Calculations on an extra Zn atom in densified amorphous SiO2 (charge +2, Fermi level at mid-gap, mean over cells' lowest sites) with HSE06 on r2SCAN geometries (remark: not checked against measurements; the glass is a bond-switching model) yield a solution energy with a gas-phase Zn atom as reference of 0.77 eV.
Calculations on the reaction MoCl5 → MoCl4* + Cl* at a full inhibitor layer of 1,2,4-triazole (bound by triazole + OH* → C2H2N3* + H2O; 2.7 per nm²) on amorphous Al2O3 with 7.2 OH/nm² (1.11 nm² surface unit cell, gas-phase pressure of 10 Pa) with transition-state theory on rev-vdW-DF2//r2SCAN+rVV10 (remark: not checked against measurements; from a constrained structure, not a true saddle; one patch of a glass that a learned potential made; the slab has a lower form; the top may be a constrained point on the way into the layer; with estimated vibrations) yield a log10 of the surface reaction rate constant relative to the adsorbed state, k in s⁻¹, T = 400 °C of 3.3.
Calculations on a Ni atom occupying a Si lattice site in zincblende Ge0.5Si0.5 (ordered cell, neutral defect) with PBEsol (partly with r2SCAN force constants) + T-matrix and Boltzmann transport (remark: the same calculation in r2SCAN missed its lab check; rough, as it's largely extrapolated to long waves; rough, as its electronic state depends on the k-points; the real, disordered material conducts heat much less well; the force constants are rough; sensitive to a small gap between the defect's levels) yield a κ_lat(300 K) at a defect concentration of 1×10²¹ cm⁻³ of 5.85 W m-1 K-1.
Calculations on an In atom (neighbours O at 2.08, 2.09, 2.17, 2.18 and 2.25 Å; nearest metal Zn at 2.92 Å) in a-In-Zn-O (cation ratio In:Zn = 1:5) (defect-free, melt-quenched sample 1) with DFT (r2SCAN) (remark: not checked against measurements; a learned potential made the glass) yield an initial-state indium 1s core-electron binding energy minus its mean value in the film without defects of -0.12 eV.
With r2SCAN+rVV10, we obtain for the reaction [C2H5O]* + Ru(tmm)(CO)3 → [C2H5O]Ru(tmm)(CO)2* + CO (Ru(tmm)(CO)3 = tricarbonyl(trimethylenemethane)ruthenium) at a full inhibitor layer of ethanol (bound by EtOH → C2H5O* + ½ H2; 6.7 per nm²) on bare W(110) (1.48 nm² cell) (remark: not checked against measurements; from a constrained structure, not a true saddle) an apparent barrier (transition state vs. separated reactants) of 5.05 eV and an activation barrier from the adsorbed state of 5.46 eV.
With r2SCAN+rVV10, we obtain for HCl/anatase-TiO2(101) (coverage 0.9 nm⁻², clean starting surface) (periodic surface cell, 1.16 nm² in area) a vacuum level offset between the modified and unmodified surfaces (modified minus unmodified), referenced to the bulk-like region of the slab of 0.28 eV.
Calculations on C2H2 adsorbed on Co/Si-terminated CoSi(100) with optB88-vdW//rev-vdW-DF2 (remark: the same calculation in rev-vdW-DF2 missed its lab check) yield a binding energy to the surface (negative if bound) of -1.93 eV and a formation energy w.r.t. CH4(g) + H2(g) of 2.50 eV.
With HSE06 on r2SCAN geometries, we obtain for an O atom (bonded to 2 In and 1 Ga at 1.84 to 2.14 Å) in amorphous In-Ga-Zn-O (In:Ga:Zn = 5:1:3) (defect-free, melt-quenched sample 2) (remark: such values missed their lab check; a learned potential made the glass) an oxygen-17 quadrupolar coupling C_Q of 5.67 MHz.
With DFT (r2SCAN), we obtain for a Cl atom occupying a C lattice site in B4C in Cm, #8 (at the 2a Wyckoff position with 4 B nearest neighbours, average distance 1.56 Å) a net atomic charge of Cl from Bader analysis, defect charge state +3 of -0.87 e, a net atomic charge of Cl from Bader analysis, defect charge state +2 of -0.81 e, a net atomic charge of Cl from Bader analysis, defect charge state +1 of -0.81 e, a net atomic charge of Cl from Bader analysis, defect charge state 0 of -0.80 e and a net atomic charge of Cl from Bader analysis, defect charge state -2 of -0.81 e.
Calculations on SiH2I* dissociation to SiH2* + I* over Si-terminated TiSi(210) (lattice constants b < c < a) with harmonic transition-state theory on RPBE//rev-vdW-DF2 (remark: the saddle has no imaginary mode on a rigid slab) yield a log10 of the forward rate constant in s⁻¹ at 200 °C of 10.6, a log10 of the forward rate constant in s⁻¹ at 300 °C of 10.9, a log10 of the forward rate constant in s⁻¹ at 400 °C of 11.1 and a log10 k_b (s⁻¹ per site, unit coverages) at 300 °C of 11.0.
With LAK + Boltzmann transport with a constant mean free path, we obtain for L12 Ni3Sn in Pm-3m (r2SCAN structure) (remark: the same calculation in r2SCAN missed its lab check; the mean Hall coefficient's sign depends on the scattering that is assumed) an ordinary R_H (295 K, B → 0) of 1.18 ×10⁻¹⁰ m³/C.
Calculations on the reaction SiHBr* → SiBr* + H* on Si-terminated NbSi2(10-12) with harmonic transition-state theory on rev-vdW-DF2 (remark: this method missed its lab check on barriers) yield a log10 of the forward rate constant in s⁻¹ at 200 °C of 13.0, a log10 of the forward rate constant in s⁻¹ at 300 °C of 13.1, a log10 of the forward rate constant in s⁻¹ at 400 °C of 13.1 and a log10 k_b (s⁻¹ per site, unit coverages) at 300 °C of 9.3.